Computed values

- Be3P2 in No. 198, temperature: 300, bands: hse06, carriers: electrons, doping: 19: AMSET without the carriers' screening of phonons (r²SCAN's bands fitted to HSE06's, with spin-orbit coupling) Seebeck coefficient with 10¹⁹ electrons per cm³ at 300 K by AMSET -466 μV/K, peak power factor with electrons at 300 K by AMSET 74.9 μW/(cm K²), peak power factor with electrons at 300 K by AMSET along the best axis 74.9 μW/(cm K²), ratio of the best axis's peak power factor with electrons at 300 K by AMSET to the worst axis's at that doping 1.0, peak figure of merit with electrons at 300 K for an assumed lattice 1.49
- MgHf3S6 in C2/m: r²SCAN+rVV10 density 6.15 g/cm³, energy above competing phases 27 meV/atom, cohesive energy 5.79 eV/atom, states at Fermi level 0.33 per eV per atom
- CrWO4 in No. 2: HSE06 energy of formation -2.15 eV per atom
- BaNb6S8 in No. 174: r2SCAN logarithmic mean energy of the phonons that couple in r2SCAN 16.9 meV, product of λ and the phonons' mean square energy in r2SCAN 106 meV²